formula & space group & case & theory & remark & result & measured \\
\hline
LaAuCu2 & R3m & (11-20) surface, 8.6 Å film & r2SCAN+rVV10 & - & density of states within about 0.2 eV of the Fermi level 0.578 states/eV per atom & - \\
MnCs$_{2}$F$_{5}$ & P4/mmm & - & HSE06 & not the ground state & calculated widest gap near the Fermi level 3.322 eV; calculated gap between filled and empty levels 3.322 eV; largest spin moment on one atom 3.477 μB & - \\
trirutile Ta$_{2}$ZnO$_{6}$ & - & (100) facet, film thickness 4.7 Å & PBEsol & - & calculated smallest direct gap 3.481 eV & bulk Ta2ZnO6 (Pbcn): band gap = 4.36 eV \\
Sc$_{2}$Si$_{3}$Ge$_{3}$ & C2/m & - & HSE06 & - & density of states within about 0.4 eV of the Fermi level 0.292 states/eV per atom & - \\
Pt4Ag & C2/m & (001) surface, 12.0 Å film & vdW-DF-cx & - & density of states within about 0.2 eV of the Fermi level 1.506 states/eV per atom & - \\
Pt$_{5}$Mg$_{2}$Sb & Pbam & tin incorporated on the antimony sublattice (Sn$_{Sb}$), 1 of 4 replaced & r2SCAN+rVV10+SOC & - & density of states within about 0.4 eV of the Fermi level 0.320 states/eV per atom & - \\
Ru2GeSi & Fm-3m & neutral Ge-on-Ru antisite, 32-atom cell, from the pure elements & r2SCAN+rVV10 & doubtful: it includes the strain energy of another functional's geometry & formation energy 4.71 eV & - \\
Mg2PdAu8 & C2/m & (001) surface, 6.2 Å film & r2SCAN+rVV10 & - & work function 4.86 eV & - \\
Mg2ZnO3 & Cmc21 & (100) surface, 9.8 Å film & HSEsol & - & calculated band gap 4.05 eV & - \\
stannite-type SnCdCu$_{2}$Se$_{4}$ & - & tantalum incorporated on the tin sublattice (Ta$_{Sn}$), 1 of 4 replaced & r2SCAN+rVV10 & - & substitution energy 0.16 eV & - \\
RuV$_{11}$ & C2/m & iron incorporated on the vanadium sublattice (Fe$_{V}$) (site 3 of 5), 1 of 22 replaced & r²SCAN & doubtful: it includes the strain energy of another functional's geometry & substitution energy -0.13 eV & - \\
Mg$_{2}$CaBaP$_{2}$H$_{2}$ & Imma & - & r²SCAN & - & formation energy -0.92 eV/atom & - \\